Computed values

Task: estimate the rev-vdW-DF2 result for hexagonal NbMoSe2Te2 (space group P-6m2).
Answer: density of states N(E) averaged over approximately E_F ± 0.2 eV 0.597 states/eV per atom

Q: What does rev-vdW-DF2 give for rhombohedral Li2Cu (space group R3m)?
A: The volume per atom is 14 Å3/atom.

Q: What does PBE+U give for orthorhombic Ag2MnNiF7 (space group Imma)?
A: The magnetic moment is 0.5 Bohr magnetons per atom.

Task: estimate the LDA result for Hf2NbCr2N5 (space group R3m).
Answer: magnetic moment 0.4 Bohr magnetons per atom

Task: estimate the WC result for Ta2NbAl9 (space group Fmmm).
Answer: density of states N(E) averaged over approximately E_F ± 0.4 eV 0.182 states/eV per atom

Task: estimate the PBE result for tetragonal NaLaHf2O6 (space group P4/mmm).
Answer: lattice constant a 4.083 Å, unit-cell edge length c 8.288 Å, crystallographic density D_x 7.390 g cm⁻³, mean nearest-neighbor separation 2.209 Å, d_min(Hf–first shell) 2.038 Å and distance from Hf to its farthest first-shell neighbor 2.106 Å

Experimentally, Mn3SnN (perovskite, Pm-3m) at ambient pressure has a saturation moment per atom of 0.396 μB (ferromagnetic, per Mn atom).
Q: What does LDA give for rhombohedral Mn3SnN (space group R-3m) (pressure: 16 GPa)?
A: The magnetic moment is 0.0 Bohr magnetons per atom.

Q: What does MACE-MPA-0 (machine-learned potential) give for tetragonal Sr2HfRuO6 (space group I4/m)?
A: The frequency of the lowest Γ-point optical mode (negative values denote imaginary frequencies) is -36.21 1/cm.